{"compound": "p(2×1)-O/Mo(110) (0.5 ML, threefold hollow)", "system": "C atom (in C9H24HfN3; bonded to 2 H, N and C; one of 3 alike) of reacted Hf(NEtMe)4 (split into C9H24HfN3 (on Mo and O) and C3H8N (on Mo)), adsorption density 0.55 nm⁻²", "method": "r2SCAN on r2SCAN+rVV10 geometries", "remark": "other products may be lower; the hole is probably overscreened in this small cell; a charge-transfer final state, so the main line may lie higher", "final-state partial charge on C from Bader analysis, including the charge of the core hole [e]": -0.73, "Bader electrons gained by the adsorbate upon core-hole creation (overestimates the charge transfer)": 0.42}
{"compound": "V_O near the a-Al₂O₃/β-Ga₂O₃(2̄01) interface", "system": "distance into β-Ga₂O₃ from interface 1: 6.0 Å", "method": "hybrid DFT (HSE06)", "remark": "one site in one model; a metastable level; this method missed its lab check", "(+2/+1) defect level above E_V of β-Ga₂O₃ [eV]": 3.59, "(+1/0) defect level above E_V of β-Ga₂O₃ [eV]": 2.85}
{"compound": "monoclinic ZrO₂ (001) surface without adsorbates", "system": "etch step *OH + *OH → *O + H2O(g) (H2O forming from OH and a neighbouring OH; once the site has reacted with 2 HF), 1.07 nm² surface cell", "method": "r2SCAN+rVV10", "remark": "not checked against measurements; a better way to the gas may need less; the surface is metastable, as it has a lower form", "desorption energy E_des of the volatile product [eV]": 1.32}
{"compound": "β-Si₃N₄(0001) with surface group densities of 6.0 nm⁻² for OH and 6.0 nm⁻² for NH", "system": "etch step (*N)2(*NH)SiF + HF(g) → (*N)2SiF2···*NH2 (HF adding across the Si-N back bond (to *NH)), 1.50 nm² surface cell", "method": "HSE06-D3(BJ)//r2SCAN+rVV10 with a CCSD(T) cluster correction", "remark": "not checked against measurements; the surface is metastable, as it has a lower form", "energy of adsorption before reaction (negative = favourable) [eV]": -0.55}
{"compound": "transition state for diffusion of O into the Si-terminated tetragonal WSi₂(112) surface", "system": "O coverage 4.8 nm⁻² (4 per cell), least strongly bound atom between its lowest-energy surface and subsurface (depth ≤ 2.15 Å) sites, others stay on the surface", "method": "rev-vdW-DF2", "remark": "the saddle leads to a state with another adatom moved", "maximum host-atom displacement induced by all O atoms in the cell [Å]": 0.93, "substrate deformation energy per supercell caused by all its O atoms [eV]": 2.53}
{"compound": "Cl_i in amorphous InGaZnO₄ generated with a cooling rate of 3 K/ps", "method": "HSE06 (relaxed in HSE06)", "remark": "a learned potential made the glass; not checked against measurements; a lower hop is often missed; one hop doesn't show how mobile it is", "standard deviation over sites of the lowest single-hop barrier for Cl migration, charge -1 [eV]": 0.50}
{"compound": "transition state for gas-phase ligand exchange between GaF₃ and SiH(CH₃)₃ to give GaHF₂ and SiF(CH₃)₃", "system": "singlet reaction channel", "method": "ωB97X-D3(BJ)", "forming Si–F bond length [Å]": 1.99, "Mayer bond order of the forming Si-F bond": 0.42}
{"compound": "amorphous In-Ga-O with In:Ga = 2:1", "system": "O atom (bonded to 2 In and 1 Ga; 2.59 Å from the defect) at an O vacancy (charge 0; the missing O was bonded to 4 In; nearest metals In at 1.8 Å, In at 1.9 Å, In at 2.4 Å, In at 2.5 Å and Ga at 3.5 Å)", "method": "LAK on r2SCAN geometries", "remark": "such values missed their lab check; a learned potential made the glass", "oxygen-17 quadrupolar coupling C_Q [MHz]": 5.66}
{"compound": "amorphous Ga2O3", "system": "O atom (bonded to 2 Ga; 3.79 Å from the defect) at interstitial H (charge +1; as a hydroxyl; nearest metals Ga at 2.4 Å, Ga at 2.7 Å, Ga at 3.1 Å, Ga at 3.3 Å and Ga at 3.3 Å)", "method": "HSE06 on r2SCAN geometries", "remark": "such values missed their lab check; a learned potential made the glass", "oxygen-17 quadrupolar coupling C_Q [MHz]": -6.37}
{"compound": "GaN (wurtzite), Sr content 4.17% and Ge content 4.17% of cation sites", "system": "zero stress, one Ga₄₄Sr₂Ge₂N₄₈ SQS supercell, coherent switching path through the planar layered-hexagonal structure", "method": "DFT (r2SCAN)", "remark": "not checked against measurements", "ferroelectric switching barrier [meV per formula unit]": 485.8, "energy difference between the reversed and initial states at fixed dopant positions [meV per formula unit]": 2.4, "P_sp (half the switching charge along c) [μC cm⁻²]": 131.0}
{"compound": "an O vacancy with added 2 H near the interface of amorphous HfO2 on amorphous SiO2", "system": "5.5 Å into the amorphous SiO2 from interface 1", "method": "hybrid DFT (HSE06)", "remark": "one site in one model; a metastable level; this method missed its lab check", "E(+1/0) − E_V, with E_V of amorphous HfO₂ [eV]": 0.56}
{"compound": "Sn_i in amorphous Si₂N₂O", "system": "charge state q = 0, lowest-energy site per supercell, averaged over supercells", "method": "PBEsol on r2SCAN geometries", "remark": "not checked against measurements; a learned potential made the glass; the guest binds to a flaw of the glass in some cells", "heat of solution relative to bulk Sn [eV]": 1.35, "insertion energy relative to an isolated Sn atom [eV]": -2.22}
{"compound": "gas-phase oxidative addition Pt(acac)2 + N2H4 → Pt(acac)2(NH2)2", "system": "acac: acetylacetonate", "method": "PBE0-D3(BJ)//ωB97X-D3(BJ)", "remark": "the same calculation in ωB97M-V missed its lab check on transition metals' reaction enthalpies", "ΔH of reaction at 298 K [kJ mol⁻¹]": -11.9}
{"compound": "the second transition state in the aqueous cleavage of the Si-Ge bond of SiH2-Ge on an edge of a ten-atom cage cut from silicon and capped with H, as on a (100) face, with Si elsewhere (a cluster model of SiGe) by OH⁻", "system": "3 further explicit waters, etchant at 1 mol/L, direct path with no adduct; at this point: H transfer", "method": "B3LYP-D4/C-PCM", "internuclear distance of the scissile Si–Ge bond to the leaving group [Å]": 4.170, "imaginary frequency magnitude [cm⁻¹]": 1371}
{"compound": "shorted metal-ferroelectric-metal structure of Pca2_1 HfO₂(001) with Hf-terminated HfN(111) as top and bottom electrodes", "system": "8 cation planes thick, rock-salt HfN strained to fit the film, abrupt single-domain model, polarization counted from cubic fluorite, at the interface that the polarization points toward", "method": "r2SCAN+rVV10", "remark": "not checked against measurements; the electrode is strained by up to 5.8%", "interlayer spacing between the last cation layer of the film and the first electrode layer [Å]": 2.67, "vertical buckling in the electrode's terminating layer at the interface [Å]": 0.38, "Bader charge per unit area of the electrode half nearer the interface [e/nm²]": 2.52, "average Bader charge per O atom in the film's outermost O layer [e]": -1.36, "max. height of film O above the film's terminating cation layer [Å]": 1.19}
{"compound": "a single Ir adatom at a B step (with a triangular microfacet), with Co in every second site of its edge, of Ir(111)", "method": "r2SCAN+rVV10", "remark": "this method missed its lab check on barriers; the adatom is metastable, as it's lower once it enters or rearranges the surface; the added element's arrangement is assumed", "activation energy for adatom hopping on the upper terrace [eV]": 0.378, "energy barrier for hops parallel to the step, at its lower edge [eV]": 0.881, "E_hop for descent over the step (from the upper edge) [eV]": 0.763, "ΔE_ES for the hopping mechanism, E_TS(descent) − E_TS(terrace) [eV]": 0.235, "activation energy for step descent via the exchange mechanism, starting at the upper edge [eV]": 0.495, "E_ES (exchange), descent saddle relative to terrace saddle [eV]": -0.033}
{"compound": "clean anatase TiO₂(101)", "system": "Ga atom (bonded to 3 C, and to O of the surface) of intact adsorbed GaMe3, adsorption density 0.86 nm⁻²", "method": "r2SCAN ΔSCF on r2SCAN+rVV10 geometries", "remark": "not checked against measurements", "Ga 2p3/2 binding energy shift relative to Ga bonded to 3 C in gas-phase trimethylgallium [eV]": -1.79, "initial-state contribution to the Ga 2p3/2 core-level binding-energy shift relative to Ga bonded to 3 C in gaseous GaMe3 [eV]": -0.42, "final-state term of the Ga 2p3/2 CLS (total minus initial-state part) relative to Ga bonded to 3 C in gaseous GaMe3 [eV]": -1.37}
{"compound": "3C-SiC", "space_group": "F4̄3m, cubic", "system": "Li_Si defect, charge state -1, 2 unpaired electrons, free-carrier scattering neglected, defect concentration 1 × 10²⁰ cm⁻³", "method": "r2SCAN + T-matrix and Boltzmann transport", "remark": "this method missed its lab check on dopants that give free carriers; the defect's scattering is probably a little low; leaves out scattering by the defect's spin or reorientation; rough, as its electronic state depends on the k-points", "average phonon-defect scattering rate at 2 THz [ns⁻¹]": 0.46, "average phonon-defect scattering rate at 3 THz [ns⁻¹]": 2.4, "average phonon-defect scattering rate at 4 THz [ns⁻¹]": 8.3, "average phonon-defect scattering rate at 6 THz [ns⁻¹]": 51, "average phonon-defect scattering rate at 8 THz [ns⁻¹]": 140, "average phonon-defect scattering rate at 12 THz [ns⁻¹]": 100}
{"compound": "wurtzite AlN", "space_group": "P63mc", "system": "As on Al's site, net spin 0 μB at charge +2 and 1 μB at charge +1", "method": "DD-r2SCAN", "remark": "one charge is never the lowest (negative U); such barriers missed their lab check, and real ones can be far lower", "E_b (Marcus), electron capture, q = +2 [eV]": 0.12, "height of the crossing point above the initial-state minimum in the configuration coordinate diagram, hole capture at q = +1 [eV]": 0.95, "Marcus barrier for hole capture in charge state +1 [eV]": 0.93}
{"compound": "orthorhombic ZrSi₂", "space_group": "Cmcm, orthorhombic", "system": "Cr_Zr defect", "method": "DFT (r2SCAN)", "remark": "not checked against measurements; may not be converged with the cell's size", "dissolution energy of Cr with elemental bulk Cr and Zr as reference states [eV]": 2.90}
{"compound": "AlCpCl2 adsorbed on Al/Ru-terminated RuAl(110)", "method": "rev-vdW-DF2", "remark": "an adsorbate's ring lies on the surface, and has nearly left its metal", "vibrational zero-point energy change accompanying adsorption [eV]": -0.04, "net adsorbate charge (Bader partitioning of the electron density) [e]": -0.52, "ΔΦ upon adsorption (1 adsorbate per 1.01 nm²) [eV]": -0.38, "harmonic ν_max of the adsorbate [cm⁻¹]": 3082}
{"compound": "amorphous In-Zn-O with In:Zn = 1:3", "system": "O atom (neighbours Zn at 1.96 Å (which has 4 O), Zn at 2.00 Å (4 O), Zn at 2.01 Å (4 O), In at 2.37 Å (6 O)), defect-free, melt-quenched sample 6, broadened by 1 eV, energy scale aligned to the experimental peak of ZnO", "method": "r2SCAN with a full core hole", "remark": "such values missed their lab check; a learned potential made the glass", "O K-edge onset energy (σ = 0.25 Mb) [eV]": 531.71, "center of gravity of the O K-edge absorption from 528 to 548 eV [eV]": 538.54, "E_peak (O K-edge XAS, peak 1 of 3) [eV]": 533.6, "E_peak (O K-edge XAS, 2nd of 3 peaks) [eV]": 536.7, "O K-edge XAS peak energy E_peak (3rd of 3) [eV]": 546.1}
{"compound": "zinc-blende SiGe", "space_group": "F4̄3m, cubic", "system": "Cr_Si defect, an ordered alloy, charge -1, spin 3/2, about C3v symmetry, nucleus: Si with 4 Ge at 2.37 to 2.41 Å, 3.87 Å from the atom with the most spin, mean of 3 alike", "method": "PBEsol on HSE06 geometries", "remark": "may be spin-contaminated; the isotropic part lacks core polarization", "²⁹Si Fermi contact term [MHz]": -5.63, "²⁹Si anisotropic hyperfine parameter b (with A∥ = a + 2b) [MHz]": 0.20}
{"compound": "Zn4SeS3", "space_group": "P-43m", "system": "Sn on Zn's site, an ordered alloy", "method": "hybrid DFT (HSE06)", "remark": "a charge may not be stable; the host's gap may be too narrow", "E(2+/1+) - E_VBM [eV]": 1.46, "E_CBM - E(2+/1+) [eV]": 1.57, "E(1+/0) - E_VBM [eV]": 1.55, "E_CBM - E(1+/0) [eV]": 1.49}
{"compound": "InAs:Ca (F-43m, [Ca] = 1.1×10²¹ cm⁻³, 6.25% of the In sublattice)", "system": "neutral dopant repeated periodically, cell clamped at the dopant-free r2SCAN+rVV10 lattice, SO coupling ignored", "method": "HSE06 on r2SCAN geometries", "remark": "not checked against measurements", "distance of E_F below the VB edge [eV]": 0.246, "Fermi level position below the conduction band minimum [eV]": 0.856}
{"compound": "amorphous Ga-Zn-O with Ga:Zn = 1:1", "system": "O atom (bonded to 2 Ga and 2 Zn; 2.79 Å from the defect) at an O vacancy holding two H (charge 0; as two H on metals; the missing O was bonded to 2 Ga and 1 Zn; nearest metals Ga at 1.8 Å, Ga at 2.1 Å, Zn at 2.1 Å, Ga at 3.5 Å and Zn at 3.7 Å)", "method": "DFT (r2SCAN)", "remark": "not checked against measurements; a learned potential made the glass; with the core hole its sign may differ", "initial-state oxygen 1s core-electron binding energy minus its mean value in the film without defects [eV]": 0.51, "O 1s binding energy shift without final-state effects, relative to the same atom in the absence of the defect [eV]": -0.04}
{"compound": "wurtzite ZnO", "system": "Ag_Zn-N_O complex, charge +2, spin 1, about Cs symmetry, nucleus: Zn with 4 O at 1.92 to 2.11 Å, 2.89 Å from the atom with the most spin, mean of 2 alike", "method": "hybrid DFT (HSE06)", "remark": "the isotropic part lacks core polarization", "⁶⁷Zn isotropic hyperfine interaction A_iso [MHz]": 4.51, "Zn-67 anisotropic HFCC A_dip (A∥ = A_iso + 2A_dip) [MHz]": 1.06}
{"compound": "Ru_i in amorphous CaMgSi₂O₆", "system": "charge state q = 0, lowest-energy site per supercell, averaged over supercells", "method": "DFT (r2SCAN)", "remark": "this method missed its lab check; a learned potential made the glass", "nearest-neighbor distance of Ru [Å]": 2.06}
{"compound": "near-interface V_C at SiO₂/4H-SiC(11̄00)", "system": "4H-SiC side of interface 2, depth 3.8 Å, site with 4 Si neighbors", "method": "HISS", "remark": "one site in one model; shallow levels aren't counted", "favored charge state with the Fermi energy at the 4H-SiC VBM [e]": 2, "stable charge state for E_F at the 4H-SiC conduction band minimum [e]": -2}
{"compound": "gaseous ZnEt(NEt2)", "system": "name: (diethylamido)(ethyl)zinc", "method": "binary-encounter-Bethe (BEB) theory on G0W0 levels//ωB97X-D3(BJ)", "remark": "this method missed its lab check", "total electron ionization (EI) cross-section maximum [Å²]": 23.3}
{"compound": "silicon (100) surface (2×1) whose dimers each carry one hydrogen atom and one NH₂ group, with all the groups on the same side of the row", "system": "surface N atom (bonded to 2 H and Si, and to Ta of the adsorbate; donating an H bond to N; 0.1 Å below the adsorbate-free surface's top heavy atom) beside intact adsorbed TaCl5, adsorption density 0.85 nm⁻²", "method": "r2SCAN ΔSCF on r2SCAN+rVV10 geometries", "remark": "its lab check passed, but had no case like this", "BE(N 1s) relative to E_vac of the surface prior to adsorption (single-line experimental calibration) [eV]": 403.22}
{"compound": "dried amorphous SiO2, with strained, exposed Si and 1.4 free OH per nm²", "system": "reaction O-H* + SiH3(NiPr2) → O-SiH3* + HNiPr2 (first ligand exchange), 1.45 nm² supercell", "method": "r2SCAN+rVV10", "remark": "one patch of a glass that a learned potential made; charges from the smooth valence density", "net charge on the reacting O atom from Bader analysis of the transition state [e]": -1.54, "net charge on the reacting H atom from Bader analysis of the transition state [e]": 0.55, "net charge on the reacting Si atom from Bader analysis of the transition state [e]": 2.70, "net charge on the reacting N atom from Bader analysis of the transition state [e]": -1.40}